Simulation summary

Crystal; System; Theory; Remark; Harm. freq. [cm-1]
amorphous SiO₂ with 4.1 OH/nm²; "band of the antisymmetric Si-O stretch of OH bonded to Si (mixed with the bend of OH bonded to Si; one mode per cell) at the reacting site before the step O-H* + (O)2Hf(C5H5)(NMe2)* → (O)3Hf(C5H5)* + HNMe2 (earlier: HfCp(NMe2)3 binds at O-H and loses NMe2 as HNMe2, then the grafted group loses NMe2 as HNMe2 to another O-H), slab model with a cell area of 1.5 nm²"; DFT (PBEsol); "such values missed their lab check in r2SCAN+rVV10; one small patch, and a learned potential made the glass"; 1031